triclinic Pd₄In₃Sn₃ [P-1] was studied in r2SCAN+D3(BJ) (remark: doubtful: it includes the strain energy of another functional's geometry), where its configurational energy (P2/c ordering taken as zero) equals 1.092 meV/atom.

Within r2SCAN, orthorhombic Sn₃GeTe₄ [Cmmm] (remark: doubtful: the cells may differ in a second way, such as a distortion that only some of them made, so their differences needn't come from the stated change) is found to have a configurational energy (P2/c ordering taken as zero) of 3.483 meV/atom.